LDA predicts that Na5Li3O4 (P-43m) (remark: doubtful: the cell and its end members may not have kept one structure) has an excess enthalpy over a mechanical mixture of Fm-3m Li2O and Fm-3m Na2O of 114.9 meV/atom.